First-principles data

* (0001)-oriented wurtzite ZnO with a hydroxyl-terminated surface carrying 5.6 bridged OH groups/nm², tricarbonyl(2,3-dimethylbutadiene)ruthenium adsorbed, cell footprint 1.08 nm²: r2SCAN+rVV10 (remark: a lower, reacted state exists; the polar slab has an unscreened field) adsorption-induced dipole moment per cell, positive if its positive end points away from the surface -0.23 e Å, vibrational zero-point term in the adsorption energy 0.01 eV, harmonic-limit adsorption entropy at 250 °C, 1 bar -191 J/(mol K)
* bare W(110) surface, H2O adsorbed on a full inhibitor layer of CF3COOH (bound by CF3COOH → C2OF3* + O* + ½ H2; 3.4 per nm²), cell footprint 1.48 nm²: r2SCAN+rVV10 adsorption-induced dipole moment per cell, positive if its positive end points away from the surface 0.26 e Å, ΔWF upon adsorption -0.31 eV, vibrational zero-point term in the adsorption energy 0.10 eV, harmonic-limit adsorption entropy at 250 °C, 1 bar -145 J/(mol K)
* amorphous Si3N4 with 4.3 NH2 and 4.3 NH per nm², carrying the product of N-H* + CoCp2 → N-Co(C5H5)* + CpH, H2 adsorbed, 1.16 nm² cell: r2SCAN+rVV10 (remark: a bond of the adsorbed molecule is much longer than in the gas; includes a rearrangement of the surface; one patch of a glass that a learned potential made; the precursor's own reaction is doubtful; the reference surface relaxed to a lower form; the slab has a lower form) adsorption-induced dipole moment per cell, positive if its positive end points away from the surface 0.23 e Å, vibrational zero-point term in the adsorption energy 0.18 eV, harmonic-limit adsorption entropy at 250 °C, 1 bar -128 J/(mol K)
* α-cristobalite SiO2(101) with 4.9 Si-H per nm², tetrakis(ethylmethylamido)hafnium adsorbed, 1.63 nm² cell: r2SCAN+rVV10 adsorption-induced dipole moment per cell, positive if its positive end points away from the surface -0.04 e Å, vibrational zero-point term in the adsorption energy 0.02 eV, harmonic-limit adsorption entropy at 250 °C, 1 bar -209 J/(mol K)
* amorphous HfO2 with 6.7×10¹⁴ OH/cm², H2O adsorbed on a full inhibitor layer of octylphosphonic acid (bound by OctPO3H2 + OH* → PC8H17O3* + H* + H2O; 5.0 per nm²), cell footprint 1.19 nm²: r2SCAN+rVV10 (remark: one patch of a glass that a learned potential made) adsorption-induced dipole moment per cell, positive if its positive end points away from the surface -0.12 e Å, vibrational zero-point term in the adsorption energy 0.12 eV, harmonic-limit adsorption entropy at 250 °C, 1 bar -148 J/(mol K)
* model native oxide of Mo: a-MoO3, 4.1 OH nm⁻², H2 adsorbed on a full inhibitor layer of butylphosphonic acid (bound by BuPO3H2 + OH* → PC4H10O3* + H2O; 3.4 per nm²), cell footprint 1.46 nm²: r2SCAN+rVV10 (remark: one patch of a glass that a learned potential made; the reference surface relaxed to a lower form) adsorption-induced dipole moment per cell, positive if its positive end points away from the surface -0.01 e Å, vibrational zero-point term in the adsorption energy 0.05 eV, harmonic-limit adsorption entropy at 250 °C, 1 bar -71 J/(mol K)
* Cu2O(100) with 5.6 bridging OH per nm² (a model of copper's native oxide), carrying the product of O-H* + MoO2(acac)2 → O-MoO2(acac)* + Hacac, H2 adsorbed, cell footprint 1.43 nm²: r2SCAN+rVV10 (remark: the precursor's own reaction is doubtful) adsorption-induced dipole moment per cell, positive if its positive end points away from the surface -0.01 e Å, vibrational zero-point term in the adsorption energy 0.07 eV, harmonic-limit adsorption entropy at 250 °C, 1 bar -81 J/(mol K)
* clean TiN(100), H2 adsorbed on a full inhibitor layer of butyltrihydroxysilane (bound by Si(nBu)(OH)3 → SiC4H11O3* + ½ H2; 5.6 per nm²), cell footprint 1.78 nm²: r2SCAN+rVV10 adsorption-induced dipole moment per cell, positive if its positive end points away from the surface 0.00 e Å, ΔWF upon adsorption -0.01 eV, vibrational zero-point term in the adsorption energy 0.03 eV, harmonic-limit adsorption entropy at 250 °C, 1 bar -48 J/(mol K)
* Si(100) (2×1) reconstructed surface with every dimer atom capped by one Cl, MoCl5 adsorbed, cell footprint 1.18 nm²: r2SCAN+rVV10 adsorption-induced dipole moment per cell, positive if its positive end points away from the surface -0.12 e Å, vibrational zero-point term in the adsorption energy 0.01 eV, harmonic-limit adsorption entropy at 250 °C, 1 bar -164 J/(mol K)
* bare Ru(0001), H2O adsorbed on a full inhibitor layer of chlorotrimethylsilane (bound by SiMe3Cl → SiC3H8Cl* + ½ H2; 2.5 per nm²), 1.57 nm² cell: r2SCAN+rVV10 (remark: includes a rearrangement of the surface; some of the layer's molecules broke further as it was packed) adsorption-induced dipole moment per cell, positive if its positive end points away from the surface -0.04 e Å, ΔWF upon adsorption 0.04 eV, vibrational zero-point term in the adsorption energy 0.10 eV, harmonic-limit adsorption entropy at 250 °C, 1 bar -148 J/(mol K)
* bare Co(0001), dicobalt hexacarbonyl tert-butylacetylene adsorbed, 1.47 nm² cell: r2SCAN+rVV10 adsorption-induced dipole moment per cell, positive if its positive end points away from the surface 0.12 e Å, ΔWF upon adsorption -0.14 eV, vibrational zero-point term in the adsorption energy -0.19 eV, harmonic-limit adsorption entropy at 250 °C, 1 bar -259 J/(mol K)
* amorphous Ta2O5 with 4.7 OH per nm², carrying the product of O-H* + Ru(dmpd)2 → O-Ru(dmpd)* + Hdmpd, H2 adsorbed, 1.27 nm² cell: r2SCAN+rVV10 (remark: one patch of a glass that a learned potential made; the precursor's own reaction is doubtful; the reference surface relaxed to a lower form; the slab has a lower form) adsorption-induced dipole moment per cell, positive if its positive end points away from the surface 0.03 e Å, vibrational zero-point term in the adsorption energy 0.17 eV, harmonic-limit adsorption entropy at 250 °C, 1 bar -127 J/(mol K)
* OH-terminated disordered RuO2 layer on Ru(0001) at 3.8 OH/nm², modelling native ruthenium oxide, H2 adsorbed on a full inhibitor layer of bis(dimethylamino)dimethylsilane (bound by SiMe2(NMe2)2 + H* → SiC4H12N* + C2H7N; 1.9 per nm²), cell footprint 1.57 nm²: r2SCAN+rVV10 (remark: one patch of a glass that a learned potential made; the reference surface relaxed to a lower form) adsorption-induced dipole moment per cell, positive if its positive end points away from the surface 0.01 e Å, ΔWF upon adsorption -0.02 eV, vibrational zero-point term in the adsorption energy 0.06 eV, harmonic-limit adsorption entropy at 250 °C, 1 bar -78 J/(mol K)
* bare C54-TiSi2(001), H2O adsorbed on a full inhibitor layer of butanal (bound by butanal → C4H7O* + H*; 3.8 per nm²), 1.57 nm² cell: r2SCAN+rVV10 (remark: the slab has a lower form) adsorption-induced dipole moment per cell, positive if its positive end points away from the surface -0.24 e Å, ΔWF upon adsorption 0.27 eV, vibrational zero-point term in the adsorption energy 0.06 eV, harmonic-limit adsorption entropy at 250 °C, 1 bar -113 J/(mol K)
* amorphous Al2O3 with 7.2 OH per nm², carrying the product of O-H* + MoCp2H2 → O-MoH2(C5H5)* + CpH, H2 adsorbed, 1.11 nm² cell: r2SCAN+rVV10 (remark: one patch of a glass that a learned potential made; the slab has a lower form) adsorption-induced dipole moment per cell, positive if its positive end points away from the surface -0.03 e Å, vibrational zero-point term in the adsorption energy 0.06 eV, harmonic-limit adsorption entropy at 250 °C, 1 bar -73 J/(mol K)
* wurtzite CoO(0001) with 5.7 bridging OH per nm² (a model of cobalt's native oxide), carrying the product of MoO2Cl2 → MoO2Cl* + Cl*, H2 adsorbed, cell footprint 1.40 nm²: r2SCAN+rVV10 adsorption-induced dipole moment per cell, positive if its positive end points away from the surface 0.45 e Å, vibrational zero-point term in the adsorption energy 0.05 eV, harmonic-limit adsorption entropy at 250 °C, 1 bar -73 J/(mol K)
* Si0.5Ge0.5(100)(2×1) at 1 ML H coverage (one H on each dimer atom), tricarbonyl(2,3-dimethylbutadiene)ruthenium adsorbed, cell footprint 1.22 nm²: r2SCAN+rVV10 (remark: one random arrangement of the alloy) adsorption-induced dipole moment per cell, positive if its positive end points away from the surface 0.19 e Å, vibrational zero-point term in the adsorption energy 0.01 eV, harmonic-limit adsorption entropy at 250 °C, 1 bar -190 J/(mol K)
* bare TaN(100) (cubic, distorted), trichloro(cyclopentadienyl)hafnium adsorbed, cell footprint 1.54 nm²: r2SCAN+rVV10 (remark: its electronic state is in doubt; the ideal slab's distortion is peculiar to this cell) adsorption-induced dipole moment per cell, positive if its positive end points away from the surface -0.32 e Å, ΔWF upon adsorption 0.22 eV, vibrational zero-point term in the adsorption energy 0.04 eV, harmonic-limit adsorption entropy at 250 °C, 1 bar -220 J/(mol K)
* Ru(EtCp)(NC4H4)-exposed amorphous TiO2 (4.1 OH·nm⁻²) carrying O-Ru(EtCp)* from reaction with O-H*, with pyrrole released, H2 adsorbed, cell footprint 1.46 nm²: r2SCAN+rVV10 (remark: one patch of a glass that a learned potential made) adsorption-induced dipole moment per cell, positive if its positive end points away from the surface 0.07 e Å, vibrational zero-point term in the adsorption energy 0.15 eV, harmonic-limit adsorption entropy at 250 °C, 1 bar -124 J/(mol K)
* bare Cu(110) surface, MoO2Cl2 adsorbed, cell footprint 1.08 nm²: r2SCAN+rVV10 (remark: a structure isn't fully relaxed) adsorption-induced dipole moment per cell, positive if its positive end points away from the surface -0.36 e Å, ΔWF upon adsorption 0.53 eV, vibrational zero-point term in the adsorption energy 0.00 eV, harmonic-limit adsorption entropy at 250 °C, 1 bar -184 J/(mol K)
* amorphous WO3 with 4.1 OH per nm² (a model of tungsten's native oxide), carrying the product of O-H* + Ru(tmm)(CO)3 → O-Ru(CO)3(tmm·H)*, H2 adsorbed, 1.46 nm² cell: r2SCAN+rVV10 (remark: one patch of a glass that a learned potential made) adsorption-induced dipole moment per cell, positive if its positive end points away from the surface 0.01 e Å, vibrational zero-point term in the adsorption energy 0.06 eV
* hydroxylated monoclinic ZrO2(-111), with 4.5 bridging OH per nm², carrying the product of O-H* + MoCp2H2 → O-MoH2(C5H5)* + CpH, H2 adsorbed, cell footprint 1.33 nm²: r2SCAN+rVV10 adsorption-induced dipole moment per cell, positive if its positive end points away from the surface 0.03 e Å, vibrational zero-point term in the adsorption energy 0.08 eV, harmonic-limit adsorption entropy at 250 °C, 1 bar -89 J/(mol K)